DFT results

We ran RPBE//r²SCAN+rVV10 on the reaction O-Si(SiCl3)Cl2* + H2O + H2O → O-Si(SiCl3)Cl(OH)* + HCl + H2O (co-reactant's ligand exchange; following O-H* + Si2Cl6 → O-Si(SiCl3)Cl2* + HCl; the grafted Si is bonded to one O of the surface; SiCl3 = trichlorosilyl) on hydroxylated (101) surface of α-cristobalite SiO2, 4.9 OH nm⁻², all single silanols (in-plane supercell area 1.63 nm²) (remark: r2SCAN+rVV10 missed its lab check on barriers) and found that its forward reaction barrier from the adsorbed state is 0.81 eV, its TS energy vs. separated reactants is 0.27 eV, its reverse activation barrier measured from the adsorbed final state is 0.37 eV and its overall energy barrier including desorption (largest rise from any state to a later one) is 0.81 eV. We ran DFT (r2SCAN) on a Ga atom (bonded to 4 O; 3.25 Å from the defect) at interstitial H (charge -1; as H on metal; nearest metals In at 1.7 Å, Zn at 2.8 Å, In at 3.1 Å, Ga at 3.2 Å and Ga at 3.2 Å) in amorphous In-Ga-Zn oxide (In:Ga:Zn = 3:2:1) (remark: not checked against measurements; a learned potential made the glass; usually not the lowest form at this charge; without the cell's charged background, about 0.2 eV higher per unit of positive charge; with the core hole its sign may differ) and found that its Ga 1s XPS binding energy shift (initial-state approximation) referenced to the mean of all Ga sites in the defect-free film is -0.36 eV and its initial-state ΔBE(Ga 1s) vs. the same atom without the defect is -0.20 eV. When the reaction O-H* + MoO2Cl2 → O-MoO2Cl* + HCl at a full inhibitor layer of 1,2-ethanedithiol (bound by ethanedithiol + OH* → C2H5S2* + H2O; 2.7 per nm²) on amorphous Al2O3 with 7.2×10¹⁴ OH/cm² (10 Pa gas pressure, 1.11 nm² cell) is calculated with transition-state theory on rev-vdW-DF2//r²SCAN+rVV10 (remark: not checked against measurements; one patch of a glass that a learned potential made; the slab has a lower form; with estimated vibrations), the log10 of net reaction events per site per second at 250 °C, disregarding competing reactions is -7.6, the log10 of net reaction events per site per second at 400 °C, disregarding competing reactions is -6.3 and the log10 of net reaction events per site per second at 550 °C, disregarding competing reactions is -5.4. We ran r²SCAN-D4//ωB97X-D3(BJ) on the gas-phase ion-pair formation e⁻ + CF3SO3H → CF3SO2⁺ (as loosely held pieces) + OH⁻ + e⁻ (parent molecule: trifluoromethanesulfonic acid) (remark: not checked against measurements) and found that its E_th (thermochemical, 0 K) is 11.50 eV. We ran ωB97M-V//ωB97X-D3(BJ) on the electron-induced heterolytic cleavage ClO2F → ClO2⁺ + F⁻ in the gas phase (remark: not checked against measurements) and found that its E_th (thermochemical, 0 K) is 9.33 eV. When the gas-phase ion-pair formation e⁻ + Zn(OMe) → Zn⁺ + OCH3⁻ + e⁻ is calculated with CCSD(T)//ωB97X-D3(BJ) (remark: not checked against measurements), the E_th (thermochemical, 0 K) is 9.09 eV. We ran r²SCAN ΔSCF on an In atom (neighbours O at 2.09, 2.23, 2.24, 2.34 and 2.58 Å; H at 1.83 Å; nearest metal In at 3.19 Å; 1.83 Å from the defect) at an O vacancy holding one H (charge -1; as H on metal; the missing O was bonded to 3 In; nearest metals In at 1.4 Å, In at 1.9 Å, In at 2.3 Å, In at 3.1 Å and In at 3.8 Å) in In2O3 with an amorphous structure (remark: not checked against measurements; a learned potential made the glass; metals trap two of the electrons, and in HSE06 such forms are almost never as stable as charge +1; without the cell's charged background, about 0.2 eV higher per unit of positive charge) and found that its In 3d core-level binding energy shift relative to the In average in the defect-free film is 0.16 eV. When SnO2 (P42/mnm) doped on the Sn site at an atomic ratio W/(W+Sn) of 4.17% (1.1×10²¹ cm⁻³) (neutral dopants in a periodic supercell, undoped r2SCAN lattice parameters, without SOC) is calculated with TASK on r²SCAN geometries (remark: not checked against measurements; dopant states pin the Fermi level, so the carrier count is an estimate), the electron Fermi energy referenced to the conduction band edge is 0.723 eV. We ran CCSD(T)//PBE0-D3(BJ) on the gas-phase reaction Al(N(CH3)2)2(hfac) → Al(CH3NCH2)(hfac) + HN(CH3)2 (hfac: hexafluoroacetylacetonate) (remark: not checked against measurements) and found that its 298 K enthalpy of reaction is 298.5 kJ mol⁻¹. When the gas-phase reaction Y(vinyl)3 → Y(vinyl)2 + vinyl is calculated with a collision-limit estimate on ωB97M-V//PBE0-D3(BJ) (remark: not checked against measurements), the upper-limit estimate of log10(k_∞ / s⁻¹) at T = 200 °C is -19.7, the upper-limit estimate of log10(k_∞ / s⁻¹) at T = 300 °C is -12.9 and the upper-limit estimate of log10(k_∞ / s⁻¹) at T = 400 °C is -8.1. When a vacancy of Ge next to interstitial F in diamond-cubic Ge in Fd-3m (at the measured lattice, charge -2, spin 1/2, about C1 symmetry, nucleus: Ge with 3 Ge at 2.46 to 2.52 Å and 1 F at 2.60 Å, with the most spin) is calculated with r²SCAN on HSE06 geometries (remark: probably depends on the cell's size; sensitive to the k-mesh), the Voronoi spin population of the atom is 0.205 electrons. When the gas-phase reaction ScCp2(SH) → ScCp2 + SH is calculated with a collision-limit estimate on ωB97M-V//PBE0-D3(BJ) (remark: not checked against measurements), the upper-limit estimate of log10(k_∞ / s⁻¹) at T = 200 °C is -22.7, the upper-limit estimate of log10(k_∞ / s⁻¹) at T = 300 °C is -15.6 and the upper-limit estimate of log10(k_∞ / s⁻¹) at T = 400 °C is -10.6.